Calculated properties

compound  symmetry  case  functional  remark  result
non-crystalline SiO₂ bearing 4.1 fluorine atoms per nm²  -  etch step (*O)2SiF2 + HF(g) + HF(g) → (*O)SiF3 + *OH + HF(g) (HF breaking the Si-O back bond, with a second HF as the proton's relay; once the site has reacted with 1 HF), at the Si that starts bonded to F at 1.56, F at 1.57, O at 1.60 and O at 1.60 Å, whose 1.60 Å bond breaks, 1.45 nm² cell  HSE06-D3(BJ)//r2SCAN+rVV10  one edge is a state of the slab's back; one patch of a glass that a learned potential made; one site of one small amorphous model; the surface is metastable, as it has a lower form  calculated HOMO–LUMO gap of the thin slab before the step, including surface states 7.67 eV; HOMO level of the slab before the etch step (E_vac = 0) -9.83 eV; energy of the lowest unoccupied state of the initial slab, referenced to vacuum -2.16 eV; calculated thin-slab band gap including surface states at the transition state 7.67 eV; calculated thin-slab E_gap incl. surface states after reaction and desorption of any volatile product 7.71 eV; vacuum-referenced energy of the slab's highest occupied state after reaction and desorption of any volatile product -9.67 eV
HfO₂(1̄11) (monoclinic, hydroxylated, 2.3 terminal OH + 2.3 bridging OH + 2.3 H₂O per nm²)  -  surface O atom (bonded to 2 H and Hf; accepting an H bond from O, donating an H bond to N, donating an H bond to O; 0.3 Å below the adsorbate-free surface's top heavy atom) beside reacted Hf(NMe2)4 (split into C6H19HfN3 (with H from the slab, on Hf and O) and C2H7N (with H from the slab, with no bond to the surface)), coverage 0.76 per nm²  r2SCAN on r2SCAN+rVV10 geometries  other products may be lower  Bader charge on O in the ground state -1.36 e; Bader atomic charge q(O) in the core-hole final state, hole charge counted -0.84 e
InN model cluster In(NH₂)₂(NH₃)-NHIn(NH₂)₂(NH₃) at the second transition state of its indium–nitrogen bond scission by HF in aqueous medium  -  3 further explicit waters, etchant at 1 mol/L, a path on which the metal first binds the new group; at this point: In-N breaks  B3LYP-D4/C-PCM  -  length of the In–N bond to the leaving group 3.099 Å; absolute value of the imaginary frequency 134 1/cm
lone Cr ad-atom on Au(100)  -  -  r2SCAN+rVV10  -  minimum adatom–Au distance in the ground-state adsorption geometry 2.66 Å; vertical adatom height in the most favourable adsorption site, referenced to the clean surface's outermost atom 1.60 Å; Bader charge at the most stable site 0.82 e; unsigned Hirshfeld spin moment of the adatom in its ground-state adsorption site 4.33 μB
a Ga dangling bond (backed by three N) near the interface of SiO2 on the polar faces of Al0.25Ga0.75N  -  0.6 Å into the Al0.25Ga0.75N from interface 1, the metal face, (0001), of Al0.25Ga0.75N against SiO2, total charge 0, reaction: Ga-F + H2O → Ga-OH + HF  HSE06 hybrid DFT  one path at one site in one model; the climb out of an intermediate well exceeds this barrier; more than one step, with one saddle converged; not checked against measurements  ETS − EFS 0.07 eV
SiF adsorbed on Si-terminated ZrSi₂(021) (axes c < a < b)  -  -  rev-vdW-DF2  -  q_ads (Bader) -0.27 e; ΔΦ upon adsorption (1 adsorbate per 0.92 nm²) 0.17 eV; highest adsorbate normal-mode frequency (harmonic approximation) 807 1/cm
h-BN  -  Vac_N, net spin 0 μB at charge +1 and 1 μB at charge 0  r2SCAN meta-GGA  such values missed their lab check  relaxation energy in charge state +1, from the equilibrium geometry of charge state 0 0.88 eV; Huang-Rhys parameter for charge state +1, from the relaxed geometry of charge state 0 18; ħΩ (charge +1, +1/0 configuration coordinate) 44 meV; relaxation energy in charge state 0, from the equilibrium geometry of charge state +1 0.56 eV; Huang-Rhys parameter for charge state 0, from the relaxed geometry of charge state +1 12; ħΩ (charge 0, +1/0 configuration coordinate) 40 meV
bare WC(0001), ending in W  -  ordered monolayer of the carboxylic acid C7H6O2 (R-COOH → RCOO* + ½ H2, R = phenyl), 4.55 molecules per nm², 2 per cell  r2SCAN+rVV10 on rev-vdW-DF2 geometries  this kind of calculation missed its lab check; such changes were mostly too negative  Φ_coated − Φ_uncoated -2.07 eV
aqueous-phase conversion of [Ge(C₆H₄O₂)(OH)₄]²⁻ to [Ge(C₆H₄O₂)₂(OH)₂]²⁻ with uptake of one C₆H₆O₂ and release of 2 H₂O  -  ligand, in any protonation state: catecholate  PBE0-D3(BJ)/SMD//B3LYP-D4 with 12 explicit outer waters  not checked against measurements, and ωB97M-V/SMD's mean absolute error on binding constants is 2.5 log units  log10(Keq) at T = 25 °C 8.6
bare Co(0001)  -  Al atom (bonded to 3 Cl, and to Co of the surface) of intact adsorbed AlCl3, coverage 1.19 per nm²  r2SCAN ΔSCF on r2SCAN+rVV10 geometries  its lab check passed, but had no case like this; its calibration, in a metal, may not carry over; at best metastable, as a reacted form is lower  Al 2p3/2 core-level binding energy relative to EF (calibrated against one experimental peak) 73.82 eV
zinc-blende GaAs  F-43m  Te on As's site next to a vacancy of Ga, charge -1, spin 1/2, about Cs symmetry, nucleus: As with 4 Ga at 2.45 to 2.47 Å, 4.05 Å from the atom with the most spin  HSE06 hybrid DFT  sensitive to the k-mesh; the isotropic part lacks core polarization; in a test radical the isotropic part was over 25% off the all-electron value  ⁷⁵As principal hyperfine coupling constant of smallest magnitude 2.69 MHz; principal HFCC A(⁷⁵As), intermediate in magnitude 3.26 MHz; principal HFCC A(⁷⁵As), greatest in magnitude 48.9 MHz
bare hexagonal La2O3(0001)  -  C atom (bonded to 3 H and Si; one of 6 alike) of intact adsorbed SiMe3(NHSiMe3), coverage 0.83 per nm²  HSE06 ΔSCF on r2SCAN+rVV10 geometries  its lab check passed, but had no case like this; a little less sure, as it converged slowly  C 1s core-level binding energy (CLBE, from the surface's pre-adsorption vacuum level, aligned to one measured peak) 289.20 eV
ordered Hf₀.₅Zr₀.₅O₂  #7  La_Hf-Vac_O associate, polar orthorhombic phase, Hf and Zr in alternate (001) planes, charge +2, spin 1/2, on the O site with 2 Hf and 1 Zr at a mean 2.11 Å, about C1 symmetry, nucleus: Zr with 7 O at 2.05 to 2.23 Å, 3.16 Å from the atom with the most spin  DD-PBE0 on HSE06 geometries  the defect's images may have set the spin's place  quadrupolar coupling constant of ⁹¹Zr 16.3 MHz; spin density integrated over the atom's Voronoi cell -0.005 electrons
the reaction ScBr3* → ScBr2* + Br* on Al/Sc-terminated Al3Sc(111) precovered with 8.6 CH3 per nm²  -  1.16 nm² cell  harmonic transition-state theory on optB88-vdW//rev-vdW-DF2  the same calculation in rev-vdW-DF2 missed its lab check on clean surfaces' barriers; the layer rearranges into a higher form than its reference, and a lower one may exist; the barrier may be too high, as the path starts above the reactants' lowest state; the saddle has no imaginary mode on a rigid slab; may be too fast, as any rise to the separated fragments isn't counted  log10 of the rate constant of the forward reaction in s⁻¹ at 200 °C -9.3; log10 of the rate constant of the forward reaction in s⁻¹ at 300 °C -5.7; log10 of the rate constant of the forward reaction in s⁻¹ at 400 °C -3.1
freestanding (001)-oriented ZrO₂ thin film 6 cation layers thick, cut from the ferroelectric orthorhombic Pca2_1 phase  -  polar axis c, 1×2 cell, with 2 × (OH⁻ added on the positive face and H⁺ added on the negative face), doped with 1 Y for Zr and 1 interstitial H per 53 Å² cell, dopants in the middle layers  r2SCAN+rVV10  not checked against measurements  site-averaged yttrium effective coordination number 7.7; average Y bond length 2.326 Å; mean Bader charge qB of yttrium 2.26 e; shortest yttrium–hydrogen distance 3.12 Å; average change in bond vectors far from the dopants 0.12 Å
ion-pair production in the gas phase (e + NbF₅(OH₂) → H₂O⁺ + NbF₅⁻ + e)  -  -  CCSD(T)//ωB97X-D3(BJ)  not checked against measurements  Eth (thermochemical, 0 K) 11.46 eV